{"compound": "Ba2BiAlS5", "space_group": "#62", "method": "r²SCAN+rVV10 shifted to the HSE06 gap", "refractive index at 589 nm (along a)": 2.46, "refractive index at 589 nm (along b)": 2.55, "refractive index at 589 nm (along c)": 2.50}
{"compound": "ZnReF6", "space_group": "#148", "method": "r²SCAN shifted to the HSE06 gap", "onset of direct absorption at 1 per μm [eV]": 4.23, "calculated onset above band gap [eV]": 0.18, "onset of direct absorption at 10 per μm [eV]": 7.28, "direct absorption at 589 nm [per μm]": 0.00, "efficiency of an ideal solar cell 0.5 μm thick by direct absorption [%]": 0.0}
{"compound": "Ru2CrSi", "space_group": "P4/mmm", "method": "r2SCAN", "largest spin moment within a sphere [μB]": 2.49}
{"compound": "La4PCl5", "space_group": "C2/m", "method": "r²SCAN+rVV10", "unscreened plasma energy of free electrons [eV]": 2.06, "least unscreened plasma energy over polarisations [eV]": 0.70, "lowest plasmon [eV]": 10.55, "plasmonic quality −ε1/ε2 at 633 nm": 0.18, "sunlight absorbed by an opaque piece [%]": 63, "daylight through a 10 nm film [%]": 71}